Relaxed structures from a DFT study of these cases:
- Zn in place of one Si atom in the top plane of the Si/Ti-terminated TiSi(210) surface; axes b < c < a
- Zn in place of one Si atom 0.7 Å below the Si/Ti-terminated TiSi(210) surface; axes b < c < a
- Zn in place of one Si atom 3.4 Å below the Si/Ti-terminated TiSi(210) surface; axes b < c < a
- Zn in place of one Si atom 5.0 Å below the Si/Ti-terminated TiSi(210) surface; axes b < c < a

They can include metastable forms, forms that only their symmetry keeps from distorting, and reference structures, such as a clean host or a free molecule. Many lattices were held, and may come from another functional. Learned potentials proposed many of the starting structures, and made any amorphous part.

A slab (39 Si, 40 Ti and 1 Zn atoms), relaxed in rev-vdW-DF2 with the first 24 atoms held:
80
Lattice="10.9641 0 0 -4.5495 8.8918 0 0 0 24" pbc="T T F"
Si 2.249 3.132 5.5
Si 7.063 4.437 5.5
Si -0.026 7.578 5.5
Si 4.788 8.883 5.5
Ti 0.701 1.08 5.642
Ti 4.493 4.382 5.642
Ti -1.574 5.526 5.642
Ti 2.218 8.828 5.642
Ti 3.853 1.25 6.136
Ti 8.75 2.393 6.136
Ti 1.578 5.696 6.136
Ti 6.475 6.839 6.136
Si 6.18 2.338 6.278
Si 0.03 3.644 6.278
Si 3.905 6.785 6.278
Si -2.245 8.089 6.278
Si -0.157 1.901 7.926
Si 4.657 3.206 7.926
Si -2.432 6.347 7.926
Si 2.382 7.652 7.926
Ti 2.087 3.151 8.068
Ti 6.984 4.295 8.068
Ti -0.188 7.597 8.068
Ti 4.709 8.741 8.068
Ti 1.444 0.032 8.578
Ti 6.351 1.152 8.581
Ti -0.83 4.479 8.574
Ti 4.078 5.6 8.573
Si 3.773 1.112 8.702
Si 8.593 2.408 8.698
Si 1.497 5.56 8.696
Si 6.318 6.855 8.7
Si 8.405 0.68 10.366
Si 2.263 1.977 10.368
Si 6.133 5.125 10.362
Si -0.012 6.424 10.365
Ti -0.315 1.917 10.495
Ti 4.587 3.067 10.494
Ti -2.589 6.364 10.493
Ti 2.308 7.514 10.492
Ti 7.749 3.242 10.971
Ti 1.68 4.39 10.97
Ti 5.473 7.686 10.977
Ti -0.595 8.835 10.986
Si -0.887 4.326 11.138
Si 3.921 5.641 11.141
Si -3.161 8.769 11.146
Si 6.194 1.202 11.156
Si 3.749 3.882 12.749
Si -0.136 0.77 12.759
Si -2.411 5.216 12.754
Si 1.479 8.326 12.756
Ti 8.246 0.717 12.962
Ti 2.199 1.817 12.961
Ti 5.97 5.163 12.957
Ti -0.08 6.268 12.954
Ti -0.737 3.159 13.438
Ti 3.073 6.446 13.441
Ti -2.995 7.608 13.447
Ti 5.339 2.005 13.457
Si 7.634 3.16 13.538
Si 1.543 4.347 13.534
Si 5.372 7.601 13.551
Si -0.711 8.799 13.571
Ti 3.605 3.966 15.244
Ti -0.183 0.646 15.271
Ti -2.461 5.082 15.257
Ti 1.359 8.304 15.261
Si 1.341 2.74 15.445
Si 6.202 3.908 15.418
Si -0.955 7.166 15.446
Si 3.931 8.369 15.452
Ti 2.894 0.791 15.7
Ti 7.952 1.925 15.672
Ti 0.699 5.287 15.684
Ti 5.615 6.345 15.693
Si -0.889 3.207 16.113
Si 2.99 6.293 16.122
Si -3.204 7.618 16.118
Zn 5.239 1.817 16.213

A slab (39 Si, 40 Ti and 1 Zn atoms), relaxed in rev-vdW-DF2 with the first 24 atoms held:
80
Lattice="10.9641 0 0 -4.5495 8.8918 0 0 0 24" pbc="T T F"
Si 2.249 3.132 5.5
Si 7.063 4.437 5.5
Si -0.026 7.578 5.5
Si 4.788 8.883 5.5
Ti 0.701 1.08 5.642
Ti 4.493 4.382 5.642
Ti -1.574 5.526 5.642
Ti 2.218 8.828 5.642
Ti 3.853 1.25 6.136
Ti 8.75 2.393 6.136
Ti 1.578 5.696 6.136
Ti 6.475 6.839 6.136
Si 6.18 2.338 6.278
Si 0.03 3.644 6.278
Si 3.905 6.785 6.278
Si -2.245 8.089 6.278
Si -0.157 1.901 7.926
Si 4.657 3.206 7.926
Si -2.432 6.347 7.926
Si 2.382 7.652 7.926
Ti 2.087 3.151 8.068
Ti 6.984 4.295 8.068
Ti -0.188 7.597 8.068
Ti 4.709 8.741 8.068
Ti 1.445 0.032 8.575
Ti 6.355 1.152 8.575
Ti -0.829 4.477 8.579
Ti 4.078 5.597 8.575
Si 3.774 1.112 8.7
Si 8.593 2.41 8.699
Si 1.498 5.56 8.698
Si 6.319 6.855 8.7
Si 8.41 0.682 10.364
Si 2.264 1.978 10.364
Si 6.135 5.126 10.364
Si -0.008 6.425 10.367
Ti -0.313 1.923 10.493
Ti 4.585 3.067 10.492
Ti -2.586 6.362 10.499
Ti 2.314 7.516 10.491
Ti 7.749 3.244 10.976
Ti 1.682 4.39 10.974
Ti 5.473 7.687 10.974
Ti -0.592 8.837 10.985
Si 6.199 1.196 11.142
Si 3.924 5.641 11.145
Si -3.159 8.769 11.139
Si -0.887 4.33 11.15
Si -0.134 0.773 12.754
Si 3.761 3.881 12.756
Si -2.394 5.235 12.783
Si 1.479 8.33 12.757
Ti 8.248 0.72 12.958
Ti 2.205 1.818 12.953
Ti 5.978 5.165 12.955
Ti -0.056 6.258 12.953
Ti 5.357 2.006 13.44
Ti -0.723 3.157 13.443
Ti 3.074 6.452 13.446
Ti -3.017 7.619 13.433
Si 7.65 3.163 13.543
Si 1.559 4.341 13.54
Si 5.37 7.606 13.543
Si -0.712 8.787 13.577
Ti -0.167 0.64 15.264
Ti 3.623 3.917 15.266
Ti -2.477 5.065 15.289
Ti 1.409 8.399 15.261
Si 1.339 2.722 15.43
Si 6.201 3.921 15.444
Si 3.959 8.38 15.445
Zn -0.916 7.167 15.47
Ti 2.962 0.847 15.702
Ti 7.907 1.92 15.69
Ti 0.753 5.252 15.707
Ti 5.635 6.362 15.688
Si 5.275 1.836 16.114
Si -0.892 3.195 16.116
Si 3.024 6.296 16.116
Si -3.18 7.63 16.099

A slab (39 Si, 40 Ti and 1 Zn atoms), relaxed in rev-vdW-DF2 with the first 24 atoms held:
80
Lattice="10.9641 0 0 -4.5495 8.8918 0 0 0 24" pbc="T T F"
Si 2.249 3.132 5.5
Si 7.063 4.437 5.5
Si -0.026 7.578 5.5
Si 4.788 8.883 5.5
Ti 0.701 1.08 5.642
Ti 4.493 4.382 5.642
Ti -1.574 5.526 5.642
Ti 2.218 8.828 5.642
Ti 3.853 1.25 6.136
Ti 8.75 2.393 6.136
Ti 1.578 5.696 6.136
Ti 6.475 6.839 6.136
Si 6.18 2.338 6.278
Si 0.03 3.644 6.278
Si 3.905 6.785 6.278
Si -2.245 8.089 6.278
Si -0.157 1.901 7.926
Si 4.657 3.206 7.926
Si -2.432 6.347 7.926
Si 2.382 7.652 7.926
Ti 2.087 3.151 8.068
Ti 6.984 4.295 8.068
Ti -0.188 7.597 8.068
Ti 4.709 8.741 8.068
Ti 1.444 0.03 8.579
Ti 6.355 1.15 8.576
Ti -0.829 4.479 8.585
Ti 4.08 5.597 8.577
Si 3.774 1.115 8.701
Si 8.594 2.408 8.697
Si 1.499 5.561 8.7
Si 6.319 6.85 8.702
Si 8.413 0.68 10.367
Si 2.268 1.981 10.368
Si 6.164 5.131 10.393
Si -0.01 6.421 10.372
Ti -0.309 1.93 10.496
Ti 4.593 3.075 10.493
Ti -2.579 6.39 10.455
Ti 2.314 7.513 10.495
Ti 7.748 3.22 10.961
Ti 1.681 4.394 10.978
Ti 5.477 7.689 10.979
Ti -0.59 8.834 10.981
Si 6.197 1.197 11.145
Si 3.931 5.639 11.145
Si -0.896 4.342 11.172
Si -3.158 8.777 11.15
Si -0.138 0.777 12.757
Si 3.751 3.877 12.759
Zn -2.412 5.251 12.767
Si 1.499 8.337 12.764
Ti 8.249 0.731 12.962
Ti 2.201 1.819 12.965
Ti 5.934 5.169 12.98
Ti -0.023 6.284 12.97
Ti 3.081 6.45 13.446
Ti 5.366 2.018 13.455
Ti -0.7 3.137 13.467
Ti -3.006 7.673 13.482
Si 7.661 3.191 13.552
Si 1.56 4.346 13.55
Si 5.371 7.614 13.55
Si -0.704 8.808 13.55
Ti -0.174 0.651 15.272
Ti 3.63 3.93 15.272
Ti -2.448 5.095 15.328
Ti 1.357 8.38 15.274
Si 6.216 3.933 15.447
Si -0.936 7.185 15.423
Si 3.939 8.382 15.445
Si 1.346 2.738 15.458
Ti 2.987 0.846 15.707
Ti 7.912 1.93 15.697
Ti 0.703 5.289 15.693
Ti 5.641 6.376 15.696
Si 5.283 1.854 16.125
Si -0.892 3.204 16.136
Si 3.007 6.297 16.115
Si -3.167 7.663 16.142

A slab (39 Si, 40 Ti and 1 Zn atoms), relaxed in rev-vdW-DF2 with the first 24 atoms held:
80
Lattice="10.9641 0 0 -4.5495 8.8918 0 0 0 24" pbc="T T F"
Si 2.249 3.132 5.5
Si 7.063 4.437 5.5
Si -0.026 7.578 5.5
Si 4.788 8.883 5.5
Ti 0.701 1.08 5.642
Ti 4.493 4.382 5.642
Ti -1.574 5.526 5.642
Ti 2.218 8.828 5.642
Ti 3.853 1.25 6.136
Ti 8.75 2.393 6.136
Ti 1.578 5.696 6.136
Ti 6.475 6.839 6.136
Si 6.18 2.338 6.278
Si 0.03 3.644 6.278
Si 3.905 6.785 6.278
Si -2.245 8.089 6.278
Si -0.157 1.901 7.926
Si 4.657 3.206 7.926
Si -2.432 6.347 7.926
Si 2.382 7.652 7.926
Ti 2.087 3.151 8.068
Ti 6.984 4.295 8.068
Ti -0.188 7.597 8.068
Ti 4.709 8.741 8.068
Ti 4.086 5.597 8.538
Ti 1.451 0.032 8.576
Ti 6.356 1.153 8.583
Ti -0.824 4.483 8.575
Si 3.777 1.114 8.697
Si 8.597 2.413 8.704
Si 1.515 5.56 8.717
Si 6.321 6.852 8.703
Si 8.414 0.685 10.368
Si 2.273 1.977 10.368
Si 6.105 5.134 10.371
Si -0.017 6.421 10.368
Ti -0.304 1.919 10.5
Ti 4.6 3.039 10.492
Ti -2.594 6.363 10.498
Ti 2.272 7.56 10.477
Ti 7.752 3.251 10.979
Ti 1.651 4.367 10.981
Ti 5.512 7.725 10.969
Ti -0.577 8.84 10.976
Si -0.889 4.321 11.144
Si -3.141 8.776 11.149
Si 6.21 1.205 11.16
Zn 3.912 5.68 11.154
Si 3.761 3.908 12.745
Si -0.125 0.767 12.766
Si -2.396 5.223 12.766
Si 1.49 8.334 12.766
Ti 8.257 0.722 12.964
Ti 2.212 1.826 12.964
Ti 6.005 5.157 12.992
Ti -0.058 6.266 12.962
Ti 5.353 2.014 13.457
Ti -0.71 3.16 13.451
Si 1.568 4.35 13.55
Ti 3.064 6.463 13.508
Ti -2.994 7.611 13.454
Si 5.366 7.589 13.526
Si -0.712 8.797 13.55
Si 7.658 3.159 13.555
Ti -0.169 0.643 15.274
Ti 3.635 3.934 15.273
Ti -2.439 5.092 15.276
Ti 1.361 8.374 15.279
Si 1.35 2.737 15.446
Si 3.945 8.376 15.443
Si 6.221 3.934 15.451
Si -0.924 7.182 15.45
Ti 2.989 0.842 15.698
Ti 7.915 1.924 15.706
Ti 0.717 5.288 15.701
Ti 5.642 6.377 15.699
Si 5.287 1.85 16.124
Si -0.887 3.2 16.12
Si -3.159 7.651 16.123
Si 3.015 6.295 16.155
